Simulation summary

| Compound | Symmetry | Method | Atomic volume [Å³ per atom] |
|---|---|---|---|
| CsK5P2 | P3m1 | DFT (LDA) | 33.0 |